Calculated properties

formula & symmetry & case & theory & remark & result \\
\hline
Y$_2$GaTe & Cmcm & - & hybrid DFT (HSE06) & - & N(E) within ~0.2 eV of E$_F$ 0.492 states/eV per atom \\
ordered CdS$_{0.5}$Se$_{0.5}$ & I4$_1$/amd & (110) face, 7.8 Å slab & DFT (LDA) & - & ionization energy 5.27 eV \\
SrRhCoSi2 & I-4m2 & Sn substituting for Si, 1 in 10 & DFT (r2SCAN) & - & a 4.050 Å; unit-cell parameter c 10.86 Å; average distance from the dopant site to its 4 nearest neighbors 2.560 Å; relative change in volume per atom 3.140 % \\
WNi$_2$ & P6/mmm & neutral C interstitial, 36 atoms per supercell & AM05 & doubtful & N(E) within ~0.4 eV of E$_F$ 0.711 states/eV per atom \\
BaPdZnAl & R3m & (11$\bar{2}$0) face, 4.4 Å slab & DFT-PBEsol & - & E$_{vac}$ − E$_F$ 3.24 eV \\
Pd2Au5Zn & Pbam & Pt substituting for Au (site 3 of 3), 1 in 20 & DFT-PBEsol & - & N(E) within ~0.4 eV of E$_F$ 0.321 states/eV per atom \\
Ir2Pt6GeSi7 & Pm & neutral Pt interstitial, 32-atom cell, from the pure elements & DFT (r2SCAN) & - & E$_{form}$ 1.99 eV \\
Ca$_2$LaYIr$_2$Zn$_2$ & C2 & - & SevenNet-l3i5 (machine-learned potential) & - & volume 24.2 Å³/atom \\
RhCu$_5$ & C2/m & (010) face, 3.6 Å slab & GAM & - & N(E) within ~0.2 eV of E$_F$ 0.557 states/eV per atom \\
SC16 GaAs & Pa-3 & Ca substituting for Ga, 1 in 16 & rSCAN & doubtful: it includes the strain energy of another functional's geometry & substitution energy -0.61 eV \\
ordered AlP$_{0.5}$As$_{0.5}$ & R3 & Ge at the P position (site 1 of 2), 1 out of 8 & DFT (r2SCAN) & - & a 9.692 Å; unit-cell parameter c 11.91 Å; average distance from the dopant site to its 4 nearest neighbors 2.507 Å; relative change in volume per atom 0.583 % \\
SbSeCl & P6$_3$mc & isolated sheet, layer count 1 & DFT (LDA) & doubtful & ionization energy 6.63 eV \\
Ta2AuAl & P4mm & - & hybrid DFT (HSE06) & - & N(E) within ~0.2 eV of E$_F$ 0.378 states/eV per atom; average band velocity magnitude at E$_F$ 5.278 10⁵ m/s \\
RhFeNi$_2$O$_6$ & R3 & neutral Fe antisite on the Rh site, 40-site supercell, all Δμ = 0 relative to the elemental phases & r2SCAN+rVV10 & doubtful: it includes the strain energy of another functional's geometry & E$_{form}$ -1.25 eV \\
Rb$_3$RhH$_6$ & Fm$\bar{3}$m & Sr at the Rb position (6-fold site), 1 out of 12 & hybrid DFT (HSE06) & doubtful: it includes the strain energy of another functional's geometry & substitution energy 1.08 eV \\
In$_2$Se$_5$ & I4/m & - & hybrid DFT (HSE06) & doubtful: it includes the strain energy of another functional's geometry & formation energy from the elements -0.40 eV atom⁻¹ \\
TaCo$_4$Ga$_3$ & I4/mmm & (100) face, 4.1 Å slab & PBEsol+DMFT & - & largest lasting magnetic moment of any d shell in the paramagnetic regime 0.460 μ_B; instantaneous d-shell moment (maximum over sites) 1.500 μ_B; mass enhancement m*/m 1.591 \\
In$_5$Al$_2$N$_2$P$_5$ & Imm2 & neutral P antisite on the N site (next to 2 Al and 2 In), 28-site supercell, all Δμ = 0 relative to the elemental phases & DFT (r2SCAN) & - & E$_{form}$ -0.74 eV \\
Co2LiGe & P4/mmm & - & PBEsol+DMFT & - & largest lasting magnetic moment of any d shell in the paramagnetic regime 0.164 μ_B; instantaneous d-shell moment (maximum over sites) 1.378 μ_B; mass enhancement m*/m 1.503 \\
ThPb$_3$ & - & (111) thin film, ~11 Å thick, outermost Pb replaced by In & DFT (r2SCAN) & - & N(E) within ~0.2 eV of E$_F$ 0.731 states/eV per atom \\
ZrNbMn$_4$ & P$\bar{3}$m1 & (10$\bar{1}$0) face, 8.3 Å slab & DFT (r2SCAN) & - & N(E) within ~0.2 eV of E$_F$ 0.915 states/eV per atom; electron spin polarization in an energy window around E$_F$ 1.85 %; maximum site-projected spin moment 3.986 μ_B \\
InSb$_3$S$_6$ & P2$_1$/m & isolated sheet, layer count 1 & HSE06+D3(BJ) & - & theoretical lowest direct band-gap energy E$_{dir}$ 2.004 eV \\
CaLaYAg & P4mm & - & DFT (r2SCAN) & - & volume 31.5 Å³/atom \\
Mg2GaHg5Te8 & P1 & close pair & DFT (LDA) & doubtful: it includes the strain energy of another functional's geometry & binding energy E$_b$ of the defect pair (negative for attraction) 0.107 eV \\